We ran HSE06 with spin–orbit coupling on mobile holes (h⁺) in Ba(H<sub>2</sub>PO<sub>2</sub>)<sub>2</sub> (Ccce, orthorhombic) and found that its 300 K Seebeck coefficient when doped to 1e+18 carriers per cubic centimeter is 607 μV/K, its 300 K Seebeck coefficient when doped to 1e+19 carriers per cubic centimeter is 409 μV/K, its 300 K Seebeck coefficient when doped to 1e+20 carriers per cubic centimeter is 215 μV/K and its 300 K Seebeck coefficient when doped to 1e+21 carriers per cubic centimeter is 59 μV/K. When holes in hexagonal BaTiS3 (P63/mmc) is calculated with r2SCAN with spin–orbit coupling (remark: The undoped crystal's own electrons and holes change the coefficient by 10 μV/K or more up to 10²⁰ per cm³ at 300 K, up to 10²⁰ at 600 K and up to 10²¹ at 900 K, and the second set's often at heavier doping and lower temperature too. Those values, of which some even have their sign reversed, hang on the overlap, and on giving electrons and holes the same relaxation time. r2SCAN can close a real gap. HSE06 gives these bands a gap of 0.17 eV), the 300 K Seebeck coefficient when doped to 1e+18 carriers per cubic centimeter is -2 μV/K, the 300 K Seebeck coefficient when doped to 1e+19 carriers per cubic centimeter is 10 μV/K, the 300 K Seebeck coefficient when doped to 1e+20 carriers per cubic centimeter is 65 μV/K and the 300 K Seebeck coefficient when doped to 1e+21 carriers per cubic centimeter is 76 μV/K. We ran HSE06 with spin–orbit coupling on mobile holes (h⁺) in In<sub>2</sub>(C<sub>2</sub>O<sub>4</sub>)(SeO<sub>3</sub>)<sub>2</sub>·4H<sub>2</sub>O (P-1, triclinic) and found that its 300 K Seebeck coefficient when doped to 1e+18 carriers per cubic centimeter is 640 μV/K, its 300 K Seebeck coefficient when doped to 1e+19 carriers per cubic centimeter is 442 μV/K, its 300 K Seebeck coefficient when doped to 1e+20 carriers per cubic centimeter is 246 μV/K and its 300 K Seebeck coefficient when doped to 1e+21 carriers per cubic centimeter is 77 μV/K. When electrons in MoTe2 (P-6m2) is calculated with HSE06 with spin–orbit coupling, the 300 K Seebeck coefficient when doped to 1e+18 carriers per cubic centimeter is -628 μV/K, the 300 K Seebeck coefficient when doped to 1e+19 carriers per cubic centimeter is -430 μV/K, the 300 K Seebeck coefficient when doped to 1e+20 carriers per cubic centimeter is -237 μV/K and the 300 K Seebeck coefficient when doped to 1e+21 carriers per cubic centimeter is -82 μV/K. We ran r2SCAN with spin–orbit coupling on mobile holes (h⁺) in CuGaTeSe (R3m, rhombohedral) (remark: The undoped crystal's own electrons and holes change the coefficient by 10 μV/K or more up to 10²⁰ per cm³ at 300 K, up to 10²¹ at 600 K and up to 10²¹ at 900 K, and the second set's often at heavier doping and lower temperature too. Those values, of which some even have their sign reversed, hang on the overlap, and on giving electrons and holes the same relaxation time. r2SCAN can close a real gap. HSE06 gives these bands no gap) and found that its 300 K Seebeck coefficient when doped to 1e+18 carriers per cubic centimeter is -40 μV/K, its 300 K Seebeck coefficient when doped to 1e+19 carriers per cubic centimeter is -40 μV/K, its 300 K Seebeck coefficient when doped to 1e+20 carriers per cubic centimeter is -36 μV/K and its 300 K Seebeck coefficient when doped to 1e+21 carriers per cubic centimeter is 24 μV/K. When mobile holes (h⁺) in Ga<sub>2</sub>TeSe<sub>2</sub> (I4<sub>1</sub>md, tetragonal) is calculated with r2SCAN with spin–orbit coupling, the 300 K Seebeck coefficient when doped to 1e+18 carriers per cubic centimeter is 424 μV/K, the 300 K Seebeck coefficient when doped to 1e+19 carriers per cubic centimeter is 236 μV/K, the 300 K Seebeck coefficient when doped to 1e+20 carriers per cubic centimeter is 103 μV/K and the 300 K Seebeck coefficient when doped to 1e+21 carriers per cubic centimeter is 71 μV/K. We ran r2SCAN with spin–orbit coupling on mobile holes (h⁺) in farringtonite Mg<sub>3</sub>(PO<sub>4</sub>)<sub>2</sub> (remark: The holes are so heavy that they may hop rather than move in bands, which the calculation assumes) and found that its 300 K Seebeck coefficient when doped to 1e+18 carriers per cubic centimeter is 780 μV/K, its 300 K Seebeck coefficient when doped to 1e+19 carriers per cubic centimeter is 582 μV/K, its 300 K Seebeck coefficient when doped to 1e+20 carriers per cubic centimeter is 384 μV/K and its 300 K Seebeck coefficient when doped to 1e+21 carriers per cubic centimeter is 188 μV/K. We ran r2SCAN with spin–orbit coupling on mobile holes (h⁺) in NaBaBi (P-62m, hexagonal) (remark: The undoped crystal's own electrons and holes change the coefficient by 10 μV/K or more up to 10¹⁸ per cm³ at 600 K and up to 10¹⁹ at 900 K, and the second set's often at heavier doping and lower temperature too. Those values, of which some even have their sign reversed, hang on the gap, and on giving electrons and holes the same relaxation time. r2SCAN usually makes a gap too narrow. HSE06 gives these bands a gap of 0.47 eV) and found that its 300 K Seebeck coefficient when doped to 1e+18 carriers per cubic centimeter is 357 μV/K, its 300 K Seebeck coefficient when doped to 1e+19 carriers per cubic centimeter is 184 μV/K, its 300 K Seebeck coefficient when doped to 1e+20 carriers per cubic centimeter is 82 μV/K and its 300 K Seebeck coefficient when doped to 1e+21 carriers per cubic centimeter is 33 μV/K. When CB electrons in ScIrF<sub>6</sub> (R-3, rhombohedral) is calculated with HSE06 with spin–orbit coupling, the 300 K Seebeck coefficient when doped to 1e+18 carriers per cubic centimeter is -733 μV/K, the 300 K Seebeck coefficient when doped to 1e+19 carriers per cubic centimeter is -535 μV/K, the 300 K Seebeck coefficient when doped to 1e+20 carriers per cubic centimeter is -336 μV/K and the 300 K Seebeck coefficient when doped to 1e+21 carriers per cubic centimeter is -140 μV/K. When holes in Rb2B12H12 (Fm-3) is calculated with r2SCAN with spin–orbit coupling (remark: The holes are so heavy that they may hop rather than move in bands, which the calculation assumes), the 300 K Seebeck coefficient when doped to 1e+18 carriers per cubic centimeter is 882 μV/K, the 300 K Seebeck coefficient when doped to 1e+19 carriers per cubic centimeter is 683 μV/K, the 300 K Seebeck coefficient when doped to 1e+20 carriers per cubic centimeter is 485 μV/K and the 300 K Seebeck coefficient when doped to 1e+21 carriers per cubic centimeter is 288 μV/K. When CB electrons in ThNCl (P4/nmm, tetragonal) is calculated with r2SCAN with spin–orbit coupling, the 300 K Seebeck coefficient when doped to 1e+18 carriers per cubic centimeter is -450 μV/K, the 300 K Seebeck coefficient when doped to 1e+19 carriers per cubic centimeter is -257 μV/K, the 300 K Seebeck coefficient when doped to 1e+20 carriers per cubic centimeter is -94 μV/K and the 300 K Seebeck coefficient when doped to 1e+21 carriers per cubic centimeter is -22 μV/K. We ran HSE06 with spin–orbit coupling on CB electrons in CaGe(PO<sub>4</sub>)<sub>2</sub> (C2/c, monoclinic) and found that its 300 K Seebeck coefficient when doped to 1e+18 carriers per cubic centimeter is -443 μV/K, its 300 K Seebeck coefficient when doped to 1e+19 carriers per cubic centimeter is -250 μV/K, its 300 K Seebeck coefficient when doped to 1e+20 carriers per cubic centimeter is -93 μV/K and its 300 K Seebeck coefficient when doped to 1e+21 carriers per cubic centimeter is -51 μV/K.